DFT results

r2SCAN predicts that interstitial N next to interstitial O in diamond cubic Si in Fd-3m (charge +1, Cs symmetry, local vibrational mode: the 2nd highest of 6) has an isotope shift of the harmonic wavenumber (¹⁵N in place of ¹⁴N at the defect's N) of -18.7 cm-1, an isotope shift of the harmonic wavenumber (¹⁸O in place of ¹⁶O at the defect's O) of -1.1 cm-1 and an isotope shift of the harmonic wavenumber (³⁰Si in place of ²⁸Si at a Si 1.72 Å from the defect's N) of -5.1 cm-1.
r2SCAN gives the carbon-oxygen pair (CSi–OC) in 4H-silicon carbide (4H polytype, charge +2, Cs symmetry, local vibrational mode: the 2nd highest of 2) (remark: may lie within the host's longitudinal optical band) an isotope shift of the harmonic wavenumber (¹³C in place of ¹²C at the defect's C) of -19.6 cm-1.
r2SCAN predicts that the nitrogen-nitrogen pair (N_i–N_i) in wurtzite gallium(III) nitride (charge +2, Cs symmetry, local vibrational mode: the 2nd highest of 8 found about its light atoms, shared by the defect's N and N) (remark: the defect has a further local mode, which wasn't calculated) has an isotope shift of the harmonic wavenumber (¹⁵N in place of ¹⁴N at both of the defect's N) of -36.2 cm-1 and an isotope shift of the harmonic wavenumber (¹⁵N in place of ¹⁴N at an N 1.34 Å from the defect's N) of -6.5 cm-1.
r2SCAN predicts that Si on In's site next to interstitial H in bixbyite In2O3 in Ia-3 (charge +2, C1 symmetry, local vibrational mode: the 6th highest of 7) (remark: its lab check passed, but had no case like this) has an isotope shift of the harmonic wavenumber (³⁰Si in place of ²⁸Si at the defect's Si) of -8.6 cm-1.